Simulation summary

Formula & Space group & Case & Theory & Remark & Result \\
\hline
α-quartz SiO2 & P3221 & C on Si's site next to Mg on Si's site, charge -1, spin 1/2, about C1 symmetry & DFT-HSE06 & - & total spin population on the C atoms 0.00 electrons; total spin population on the Mg atoms 0.00 electrons; total spin population on the O atoms 1.00 electrons; total spin population on the Si atoms 0.00 electrons \\
InGaZnO$_4$ in the amorphous phase & - & O atom (neighbours Ga at 1.85 Å (which has 5 O), In at 2.08 Å (4 O), In at 2.10 Å (6 O); 3.79 Å from the defect) at an O vacancy (charge 0; the missing O was bonded to 3 In and 1 Ga; nearest metals In at 1.9 Å, In at 2.0 Å, In at 2.5 Å, Ga at 2.5 Å and Ga at 2.9 Å) & DFT-r2SCAN & not checked against measurements; a learned potential made the glass; with the core hole its sign may differ & O 1s binding energy shift without final-state effects, relative to the O average in the defect-free film -0.11 eV; defect-induced initial-state shift in the O 1s binding energy of the same atom -0.61 eV \\
Ru(cyclo[C(CHCH$_3$)CHCHCHCHCH]) adsorbed on Ru(10$\bar{1}$1) & - & - & rev-vdW-DF2 & this method missed its lab check & formation energy w.r.t. Ru(s) + CH$_4$(g) + H$_2$(g) 5.76 eV \\
CF3 adsorbed on fluorinated monoclinic HfO2(-111), with 18.3 F per nm² & - & coverage 0.76 per nm², intact & HSE06-D3//r2SCAN+rVV10 & not checked against measurements; the surface is metastable, as it has a lower form & E$_{ad}$ (negative values indicate attraction to the surface) -0.21 eV \\